r2SCAN+U+rVV10 gives Al₂CaMnO₆ (P2₁/c, monoclinic) an average volume per atom of 9.7 Å^3/atom.
r2SCAN gives CaLa₂Te₄ (I4̄2d, tetragonal) an average volume per atom of 32.6 Å^3/atom.
r2SCAN+U predicts that BeCu₂O₃ (P4̄m2, tetragonal) has an average volume per atom of 9.1 Å^3/atom.
r2SCAN gives TiMn2Rh (Fm-3m) an average volume per atom of 14.3 Å^3/atom.
r2SCAN predicts that CNiSr (C2/m, monoclinic) has an average volume per atom of 18.0 Å^3/atom.
r2SCAN predicts that Ba₃O₄ (C2/m, monoclinic) has an average volume per atom of 19.5 Å^3/atom.
r2SCAN+rVV10 gives O₇Rh₂W (P2₁, monoclinic) an average volume per atom of 10.8 Å^3/atom.
r2SCAN predicts that SrW2O7 (P21/c) has an average volume per atom of 17.7 Å^3/atom.
r2SCAN+U predicts that CrO₅V₂ (Cc, monoclinic) has an average volume per atom of 10.2 Å^3/atom.
r2SCAN gives Ga₃Si₄Sr₂ (P3̄m1, trigonal) an average volume per atom of 24.4 Å^3/atom.
r2SCAN+rVV10 gives CsS₁₀Sn₄Y (P1̄, triclinic) an average volume per atom of 27.2 Å^3/atom.
r2SCAN+rVV10 gives O₇Sn₂W (P1̄, triclinic) an average volume per atom of 11.8 Å^3/atom.